Computed values

At the revTPSS level, 3R-MoTe2 (at p = 1 GPa) (remark: doubtful: it includes the strain energy of another functional's geometry) shows an enthalpy relative to the trigonal prismatic 2H phase of 6.99 meV/atom.

At the SCAN level, NbS2 (R3m) (at 8 GPa) (remark: doubtful: it includes the strain energy of another functional's geometry) shows an enthalpy relative to the trigonal prismatic 2H phase of -6.34 meV/atom.